{"compound": "gaseous Ti(OEt)2⁺", "system": "doublet, cation of: diethoxotitanium", "method": "ωB97X-D3(BJ)", "Hirshfeld charge on the Ti atom [e]": 1.02, "Hirshfeld charge on each ethoxo ligand [e]": -0.01, "Hirshfeld spin population on the Ti atom": 1.01, "Hirshfeld spin population on each ethoxo ligand": -0.01}
{"compound": "zinc-blende InP", "space_group": "F-43m", "system": "interstitial In, charge +2, spin 1/2, about Td symmetry, nucleus: P with 4 In at 2.55 Å, 10.55 Å from the atom with the most spin, mean of 12 alike", "method": "PBEsol on HSE06 geometries", "net spin on the atom (in its Voronoi cell) [electrons]": 0.004}
{"compound": "vitreous Al₂O₃", "system": "one Kr atom", "method": "r²SCAN+rVV10", "remark": "not checked against measurements; a learned potential made the glass", "solution energy at the lowest site (from the free gas, negative if bound, median over 5 cells) [eV]": 1.66, "solution energy at the lowest site with zero-point energy (from the free gas, negative if bound, median over 5 cells) [eV]": 1.68}
{"compound": "substitutional H on one Si site 3.0 Å below the Si-terminated NiSi₂(111) surface", "system": "H sits at the side of the vacancy, whose formation is included", "method": "rev-vdW-DF2", "remark": "this method missed its lab check on pure metals", "substitution energy (H taken from gaseous ½ H2, Si returned to solid Si) [eV]": 1.01, "segregation energy (from the like site 4.6 Å deep, negative if this site is favored) [eV]": -0.04}
{"compound": "e + PdO(OH) → O + Pd(OH)+ + 2e (dissociative ionization, gas phase)", "method": "B2GP-PLYP-D3(BJ)//ωB97X-D3(BJ)", "remark": "not checked against measurements", "thermochemical threshold energy at 0 K [eV]": 11.71}
{"compound": "Si–Si bond rupture in aqueous medium with OH⁻ as the etching species (silicon represented by the cluster Si(SiH₃)(OH)₂–SiH₃)", "system": "associative pathway, 3 additional explicit waters, etchant concentration 1 mol/L", "method": "LC-ωPBE-D3(BJ)/SMD//B3LYP-D4", "remark": "this method missed its lab check", "Gibbs energy of the reactant complex relative to the separated reactants (25 °C) [kJ/mol]": -4.4, "Gibbs energy of the first transition state relative to the separated reactants (Si-O forms, 25 °C) [kJ/mol]": 41.5, "Gibbs energy of the first intermediate relative to the separated reactants (adduct, 25 °C) [kJ/mol]": 21.7, "Gibbs energy of the second transition state relative to the separated reactants (Si-Si breaks, 25 °C) [kJ/mol]": 26.5, "Gibbs energy of the second intermediate relative to the separated reactants (with the bond broken and a new group on the center, 25 °C) [kJ/mol]": -4.6, "Gibbs energy of the third transition state relative to the separated reactants (H transfer, 25 °C) [kJ/mol]": 3.9}
{"compound": "Langmuir–Hinshelwood step cyclo[C(C(C)(CH₃))CCHC(CH₃)(O)CHCH](a) + O(a) → cyclo[C(C(C)(CH₂))CCHC(CH₃)(O)CHCH](a) + OH(a) over Ru(101̄1)", "method": "r²SCAN+rVV10//rev-vdW-DF2", "remark": "not checked against measurements", "reaction energy (each species adsorbed separately) [eV]": 0.33}
{"compound": "the third transition state in the aqueous cleavage of the Si-O bond of Si(OH)F2-OSiH3 (a cluster model of SiO2) by HF with H3O⁺", "system": "3 further explicit waters, etchant at 1 mol/L, its parts already together, associative path; at this point: Si-O breaks", "method": "B3LYP-D4/C-PCM", "Si-O distance (bond to the leaving group) [Å]": 2.659, "magnitude of the imaginary frequency [cm-1]": 78}
{"compound": "amorphous gallium zinc oxide with an atomic Ga:Zn ratio of 1:2", "system": "H atom (neighbours Zn at 1.62 Å (which has 3 O), Zn at 1.89 Å (3 O), Zn at 2.24 Å (4 O); nearest O at 2.62 and 2.66 Å) at an O vacancy holding one H (charge 0; as H on metal; the missing O was bonded to 1 Ga and 3 Zn; nearest metals Zn at 1.7 Å, Zn at 1.9 Å, Zn at 2.3 Å, Ga at 2.7 Å and Zn at 3.3 Å)", "method": "LAK on r²SCAN geometries", "remark": "a learned potential made the glass; this form is never the stable one in HSE06", "net s spin on the atom (in its PAW sphere) [electrons]": 0.006}
{"compound": "ZnGaInO₄", "space_group": "P2/m, monoclinic", "system": "defect pair of a hydrogen interstitial and magnesium at the zinc position (Hᵢ–Mg_{Zn}), Ga and Zn ordered in rows, charge +1, C1 symmetry, local vibrational mode: the 3rd highest of 3, a bend or wag of H across its bond to O", "method": "PBEsol at r²SCAN's lattice", "remark": "may lie within the host's longitudinal optical band", "harmonic wavenumber [cm-1]": 728}
{"compound": "amorphous In-Ga-Zn-O (In:Ga:Zn = 5:1:3)", "system": "O atom (bonded to 4 In; to 3 In without the defect; 3.94 Å from the defect) at an O vacancy (charge 0; the missing O was bonded to 3 In and 1 Zn; nearest metals In at 1.7 Å, In at 1.9 Å, Zn at 2.2 Å, In at 2.7 Å and In at 3.5 Å)", "method": "r2SCAN", "remark": "not checked against measurements; a learned potential made the glass; with the core hole its sign may differ", "initial-state O 1s binding-energy shift (relative to its element's mean in the defect-free film) [eV]": 0.20, "initial-state O 1s binding-energy shift (relative to the same atom without the defect) [eV]": 0.21}
{"compound": "pristine TiN (100) facet", "system": "surface Ti atom (bonded to 5 N, and to C of the adsorbate; 0.1 Å above the adsorbate-free surface's top heavy atom) beside intact adsorbed Mo(CO)6, 0.86 nm⁻² coverage", "method": "r²SCAN ΔSCF on r²SCAN+rVV10 geometries", "remark": "its lab check passed, but had no case like this; its calibration, in a metal, may not carry over", "core-level Ti 2p3/2 binding energy (from the Fermi level, calibrated to one measured line) [eV]": 454.69}
{"compound": "Ga + Hg system (two neutral atoms in free space)", "system": "lowest-energy state found, with respect to the isolated atoms", "method": "scalar-relativistic CCSD(T)", "remark": "not checked against measurements", "interaction energy (0.8 Å apart) [eV]": 527.3, "interaction energy (0.9 Å apart) [eV]": 328.0, "interaction energy (1 Å apart) [eV]": 208.6, "interaction energy (1.1 Å apart) [eV]": 132.1, "interaction energy (1.2 Å apart) [eV]": 84.18, "interaction energy (1.3 Å apart) [eV]": 53.95}
{"compound": "amorphous-phase HfO₂, θ(F) = 6.7 nm⁻²", "system": "ligand transfer F* + HCOOH → HCOO* + HF, which hands HCOO to a top Hf atom (originally bonded to 5 F and 1 O), 1.19 nm² supercell", "method": "ωB97M-V//r²SCAN+rVV10", "remark": "r2SCAN+rVV10 missed its lab check on barriers; a lower path may exist; one patch of a glass that a learned potential made; the barrier may be largely the molecule's release from another site; the surface is metastable, as it has a lower form", "activation barrier (from the adsorbed state) [eV]": 1.15, "transition-state energy (relative to the separated reactants) [eV]": -0.28, "reverse barrier (from the adsorbed products) [eV]": 0.51, "overall barrier (largest rise from any state to a later one, desorption included) [eV]": 1.28}
{"compound": "vitreous Hf₂Si₂O₅N₂", "system": "reaction Hf-O + HF → Hf-F + H-O of one molecule with one Hf-O bond, single site selected for low E_TS, d(Hf–O) = 2.04 Å, attacked Hf bonded to 2 N + 3 O, leaving O to 3 Hf, ∠Hf–O–Hf = 100° and 143° from this bond", "method": "PBE0-D3(BJ) on r²SCAN+rVV10 geometries", "remark": "the same calculation in r2SCAN+rVV10 missed its lab check on reaction energies; a learned potential made the glass; the search is unsure in glasses with a metal; the attacked bond doesn't fully break", "reaction energy (from the free gas and the empty glass, negative if favourable) [eV]": -0.92}
{"compound": "the second intermediate in the aqueous cleavage of the Si-O bond of Si(OSiH3)2F-OSiH3 (a cluster model of SiO2) by H2SO4", "system": "3 further explicit waters, etchant at 1 mol/L, its parts already together, associative path; at this point: adduct", "method": "ωB97M-V/SMD//B3LYP-D4", "Si-O Wiberg bond order (bond to the leaving group)": 0.38, "intrinsic atomic orbital charge on the central Si [e]": 1.92, "intrinsic atomic orbital charge on the leaving O [e]": -0.83}
{"compound": "a shorted capacitor of tetragonal (P4mm) BaTiO3 (001) between Pt(001) electrodes", "system": "25 cation planes thick, ending in TiO2, fcc Pt strained to fit the film, abrupt single-domain model", "method": "r²SCAN+rVV10", "remark": "not checked against measurements; carriers spilled into the film in r2SCAN+rVV10, so barriers and fields reflect a pinned band edge, not the interface", "out-of-plane electric field in the film (negative if it opposes the polarization) [MV/cm]": -1.2}
{"compound": "platinum (111) surface, bare before adsorption, with 30.0 × 10¹⁴ H atoms/cm² adsorbed", "system": "0.80 nm² supercell", "method": "r²SCAN+rVV10", "remark": "a rebuilt layer, which a real surface needn't reach; r2SCAN+rVV10's magnetism here may be an artefact; this method missed its lab check on level shifts", "work function [eV]": 5.07, "change in work function from the unmodified surface [eV]": -0.73}
{"compound": "amorphous In-Ga-Zn-O (In:Ga:Zn = 2:1:3)", "system": "In atom (bonded to 6 O; to 5 O without the defect; 2.90 Å from the defect) at interstitial H (charge +1; as a hydroxyl; nearest metals Zn at 2.3 Å, Zn at 2.4 Å, Ga at 2.5 Å, In at 2.9 Å and In at 2.9 Å)", "method": "HSE06 on r²SCAN geometries", "remark": "such values missed their lab check, which had only other elements; a learned potential made the glass", "quadrupole coupling C_Q of ¹¹⁵In [MHz]": -431}
{"compound": "the gas-phase dissociative ionization e⁻ + SiCl2I2 → SiCl2I⁺ + I + 2 e⁻", "method": "CCSD(T)//ωB97X-D3(BJ)", "remark": "not checked against measurements", "thermochemical threshold energy at 0 K [eV]": 10.52}
{"compound": "Si₂H₆/NiAl(110), clean surface", "system": "coverage 1.08 × 10¹⁴ cm⁻², molecular state", "method": "rev-vdW-DF2", "remark": "partly dissociated, with a bond stretched by over 18%", "shortest bond from adsorbate Si to surface Ni [Å]": 2.30}
{"compound": "Rh(111) (clean surface)", "system": "Ta atom (in C8H24N4Ta; bonded to 4 N, and to Rh of the surface) of reacted Ta(NMe2)5 (split into C8H24N4Ta (on Rh) and C2H6N (on Rh)), 1.01 nm⁻² coverage", "method": "RPBE ΔSCF on r²SCAN+rVV10 geometries", "remark": "its lab check passed, but had no case like this; its calibration, in a metal, may not carry over; other products may be lower; less sure for a transition metal in a compound", "core-level Ta 4f7/2 binding energy (from the Fermi level, calibrated to one measured line) [eV]": 23.85}
{"compound": "electron-impact polar dissociation of Ga(PH₃) gas to Ga⁻ + PH₃⁺", "method": "B2GP-PLYP-D3(BJ)//ωB97X-D3(BJ)", "remark": "not checked against measurements; an atom's spin-orbit lowering may be too small", "thermochemical threshold energy at 0 K [eV]": 9.76}
{"compound": "an isolated pair of neutral Ne and Na atoms", "system": "lowest electronic state found, relative to the separate atoms", "method": "scalar-relativistic LDA", "remark": "not checked against measurements", "interaction energy (0.1 Å apart) [eV]": 8360.3, "interaction energy (0.125 Å apart) [eV]": 5866.8, "interaction energy (0.15 Å apart) [eV]": 4334.3, "interaction energy (0.2 Å apart) [eV]": 2621.3, "interaction energy (0.25 Å apart) [eV]": 1704.3, "interaction energy (0.3 Å apart) [eV]": 1141.5}
{"compound": "gas-phase DEA reaction Ta(CF₃)F₄ + e⁻ → Ta(CF₃)F₃⁻ + F", "method": "r²SCAN-D4//ωB97X-D3(BJ)", "remark": "not checked against measurements", "thermochemical threshold energy at 0 K [eV]": 4.44}
{"compound": "amorphous indium zinc oxide with an atomic In:Zn ratio of 5:1", "system": "In atom (neighbours O at 2.09, 2.13, 2.14, 2.20, 2.26 and 2.47 Å; nearest metal In at 3.01 Å; 3.71 Å from the defect) at interstitial H (charge 0; as H on metal; nearest metals In at 2.0 Å, In at 2.1 Å, Zn at 3.1 Å, In at 3.2 Å and In at 3.5 Å)", "method": "HSE06 on r²SCAN geometries", "remark": "a learned potential made the glass; the structure isn't a minimum in HSE06; this form is never the stable one in HSE06", "net s spin on the atom (in its PAW sphere) [electrons]": -0.003, "net p spin on the atom (in its PAW sphere) [electrons]": -0.001, "net d spin on the atom (in its PAW sphere) [electrons]": 0.002}
{"compound": "α-quartz SiO₂", "space_group": "P3₂21, trigonal", "system": "selenium at the oxygen position (SeO), charge +1, spin 1/2, about C1 symmetry, nucleus: O with 2 Si at 1.62 Å, 3.12 Å from the atom with the most spin", "method": "HSE06", "principal ¹⁷O hyperfine value (smallest in size) [MHz]": -8.79, "principal ¹⁷O hyperfine value (middle in size) [MHz]": -8.82, "principal ¹⁷O hyperfine value (largest in size) [MHz]": -20.3, "core-polarization part of the isotropic ¹⁷O hyperfine coupling [MHz]": 2.82}
{"compound": "SiH₃SiH₂ on (010)-oriented NiSi with a mixed Ni/Si terminating layer (crystal axes chosen so that b < a < c)", "method": "r²SCAN+rVV10//rev-vdW-DF2", "remark": "the same calculation in rev-vdW-DF2 missed its lab check; an adsorbate has partly split", "formation energy (against SiH4(g) and H2(g)) [eV]": -1.56}
{"compound": "(3-dimethylaminopropyl)dimethylindium adsorbed on fluorinated bixbyite In2O3(111), with 10.1 F per nm²", "system": "coverage 0.56 per nm², reacted: split into InC2H6 (on F and O) and C5H12N (on O), 1 In-C and 1 In-N bonds opened", "method": "rev-vdW-DF2//r²SCAN+rVV10", "remark": "not checked against measurements; electrons probably enter the slab's conduction band, so it's sensitive to the cell and method; one of several forms of this termination; other products may be lower", "reactive adsorption energy from the gas (negative if exothermic) [eV]": -2.47}
{"compound": "a 4-layer stack of BN in Ab Ca Ab Ba stacking", "system": "sites lettered from the bottom, anions in capitals", "method": "LDA", "remark": "not checked against measurements", "mean electrostatic potential at layer 2's atoms minus layer 1's (from the bottom) [mV]": -126.4, "mean electrostatic potential at layer 3's atoms minus layer 2's (from the bottom) [mV]": 140.1, "mean electrostatic potential at layer 4's atoms minus layer 3's (from the bottom) [mV]": -12.7}
{"compound": "alpha-Si₃N₄", "system": "phosphorus interstitial (Pᵢ)", "method": "HSE06", "remark": "a lower state may be missing; a further charge may be stable; this method missed its lab check", "highest stable charge [e]": 3, "lowest stable charge [e]": -3}
{"compound": "a vacancy of Ni in amorphous Ni60Nb40", "system": "mean over sites", "method": "RPBE on r²SCAN geometries", "remark": "not checked against measurements; a learned potential made the glass; only 2 sites gave a value; sites were chosen for an easy hop of the host's atom", "barrier for a neighbouring Ni atom to hop in [eV]": 0.23}